Calculated properties

| crystal | case | functional | remark | Ea for desorption of the gaseous product (Arrhenius, 250 °C) [eV] | log10 A (s⁻¹) for desorption of the gaseous product at 250 °C | common logarithm of k_des in s⁻¹ for the volatile product at 250 °C |
|---|---|---|---|---|---|---|
| amorphous TiO2 with 4.1×10¹⁴ OH/cm² | reaction OH* + Hacac → acac* + H2O (Hacac = acetylacetone (enol)), 1.46 nm² cell, gas at 10 Pa | transition-state theory on r2SCAN+rVV10 | not checked against measurements; one patch of a glass that a learned potential made; with estimated vibrations | 1.15 | 16.3 | 5.3 |